First-principles data

Q: What does PBEsol give for Se incorporated on the Te sublattice (site 1 of 2) in Y8Bi3SbTe4 in R-3m (1 out of 8)?
A: The density of states within about 0.4 eV of the Fermi energy is 0.411 states/eV per atom.

Q: What does r2SCAN+D3(BJ)-ATM give for an ultrathin sheet of Sc2O2ClBr in Pmm2 (1L)?
A: The theoretical electronic band gap is 3.79 eV.

Task: estimate the HISS result for the (11-20) face of Sc3HfC2S2 in P3m1 (6.8 Å slab).
Answer: theoretical electronic band gap 0.00 eV

Task: estimate the r2SCAN result for the (100) face of Fe2NiP (iron nickel phosphide) in I-4 (8.9 Å slab).
Answer: density of states within about 0.2 eV of the Fermi energy 0.614 states/eV per atom, degree of spin polarisation around E_F -37.86 % and largest local spin magnetic moment μ_spin 3.038 μB

Task: estimate the r2SCAN result for Sn2PbMg2Se2Te3 in Immm.
Answer: directionally averaged hole effective mass (harmonic mean) 0.136 mₑ

Q: What does PET-OMat-S (machine-learned potential) give for the Sc-Pt-Au-Zn compound Sc4PtAu2Zn in R-3m?
A: The B_0 is 98 GPa.

Q: What does r2SCAN give for the (100) face of Mg-Ag-Zn compound Mg3Ag3Zn2 in Immm (8.3 Å slab)?
A: The theoretical electronic band gap is 0.00 eV.

Q: What does BEEF-vdW give for Al substituting for Si (site 4 of 5) in SnSi9 in Cm (1 in 45) (remark: doubtful: it includes the strain energy of another functional's geometry)?
A: The substitution energy E_sub is 0.57 eV.

Q: What does PET-OMat-S (machine-learned potential) give for YURh4B4C2 in Cmmm?
A: The transverse acoustic velocity v_T in polycrystalline form is 2.400 km s⁻¹ and the Debye temperature Θ_D from the average sound velocity is 349.2 K.

Task: estimate the LDA result for the (010) face of Ru-Ga-Al compound Ru3Ga2Al in Cmmm (12.7 Å slab).
Answer: density of states within about 0.2 eV of the Fermi energy 1.017 states/eV per atom

As measured, undoped CdSnO3 (ilmenite, R-3) has a band gap of 3.07 eV.
Q: What does r2SCAN+D3(BJ) give for vanadium incorporated on the Sn sublattice in ilmenite cadmium metastannate (1 out of 8)?
A: The theoretical largest energy gap near the Fermi level is 1.949 eV and the theoretical electronic gap between occupied and empty levels is 0.102 eV.

Task: estimate the r2SCAN result for the (010) face of La2RuFeSi4 (lanthanum ruthenium iron silicide) in Amm2 (6.3 Å slab) (remark: doubtful).
Answer: E_vac − E_F 3.87 eV